Calculated properties

Task: estimate the vdW-DF result for Hf₄CuZn intermetallic (P4/mmm).
Answer: calculated bandgap 0.00 eV

Task: estimate the hybrid DFT (HSE06) result for the (100) surface of Au4Ag5In (C2/m) (14.5 Å film).
Answer: density of states within about 0.2 eV of the Fermi energy 0.255 states/eV per atom

Task: estimate the DFT (PBEsol) result for a (110) film of CsH2N (about 10 Å thick (on the ordered crystal's own axes)).
Answer: CBM depth below vacuum 1.05 eV

Q: What does PBEsol+DMFT give for MnCr2GeSe6 (R3)?
A: The largest screened d-shell local moment in the paramagnetic phase is 4.027 μB and the max. instantaneous d moment is 4.130 μB.

Q: What does HISS give for a neutral O vacancy in ZnBi2O6 (P-31m) (27-atom cell)?
A: The calculated largest energy gap near the Fermi level is 1.633 eV and the calculated HOMO-LUMO gap is 1.633 eV.
As measured, undoped ZnBi2O6 (P42/mnm) has an optical gap of 1.7 eV (diffuse reflectance).

Q: What does PET-OMat-S (machine-learned potential) give for Pd-site Ag (next to 2 Co, 5 Ni and 5 Pd) in Co₂Pd₃Ni₃ intermetallic (Cm) (1 in 9)?
A: The ΔE_sub is 0.49 eV.

Q: What does MACE-MPA-0 (machine-learned potential) give for a neutral vacant Al site (site 5 of 7) in Al₇P₅As₂ (R3m) (56-atom cell, from the pure elements)?
A: The defect formation energy is 3.80 eV.

Q: What does DFT (r2SCAN) give for the (11-20) surface of CdGaAsS (R3m) (4.0 Å film)?
A: The ionization potential is 5.95 eV.

Q: What does hybrid DFT (HSE06) give for the (110) surface of SrAg2GeS4 (Pmn21) (10.6 Å film)?
A: The calculated lowest direct bandgap is 2.985 eV.

Q: What does DFT (PBEsol) give for the (010) facet of La₄CSe₃ (P2/c) (8.4 Å film)?
A: The density of states within about 0.2 eV of the Fermi energy is 0.439 states/eV per atom.

Task: estimate the PET-OMat-S (machine-learned potential) result for a neutral native Te interstitial in GeBi₂Sb₂Te₇ (P-3m1) (36-atom cell, from the pure elements) (remark: doubtful: it includes the strain energy of another functional's geometry).
Answer: defect formation energy 1.70 eV

Task: estimate the r2SCAN+rVV10 result for Pt2GeSn (Pmmn).
Answer: density of states within about 0.2 eV of the Fermi energy 0.339 states/eV per atom